Computed values

monoclinic Al4GeO8 [C2/m]; GGA-PBE; min. internuclear distance: 1.760 Å
trigonal IrCu2 [P-3m1], neutral nitrogen in an interstitial position (N_i), -1.5% biaxial strain in the (0001) plane (cubic {111}), 27-atom supercell; GGA-PBE; largest displacement of a host atom: 0.139 Å